Calculated properties

We ran r2SCAN on O7 P2 Tl4 (C2/c, No. 15) and found that its formation enthalpy is -1.81 eV per atom.
We ran r2SCAN on NbRuP (Pnma) and found that its unsigned quadrupole coupling constant (QCC) of Ru is 20.4 MHz, its highest Ru NQR frequency is 5.95 MHz, its EFG V_zz (P) is -0.89 ×10²¹ V/m² and its P quadrupolar asymmetry parameter η_Q is 0.99.
When Al1 Nb2 Sb3 (P-4m2, No. 115) is calculated with r2SCAN, the ε′(633 nm) is 16 and the imaginary part of the dielectric function at 633 nm is 17.
We ran r2SCAN on F1 O7 Ru1 Ta2 (Cmmm, No. 65) and found that its cohesive energy with SOC is 6.30 eV per atom.
We ran r2SCAN on Cs2 F6 Lu1 Rb1 (Fm-3m, No. 225) and found that its electron DOS mass m_de is 0.47 m0, its effective DOS N_c (T = 300 K) is 8.1e+18 cm^-3, its energy distance from the lowest conduction band to the next is 1.22 eV, its hole effective mass is 27 m0 and its energy separation between the two highest valence bands is 0.00 eV.
We ran r2SCAN on Pt5TlP (P4/mmm) and found that its electronic DOS at the Fermi energy is 0.19 per eV per atom.
We ran r2SCAN on TiMnSn (P63/mmc) and found that its magnetic moment on the titanium atom is -1.29 μ_B and its magnetic moment on the manganese atom is 3.59 μ_B.
We ran r2SCAN on Al1 Ca2 Ge1 P1 (P21/m, No. 11) and found that its formation enthalpy is -0.90 eV per atom.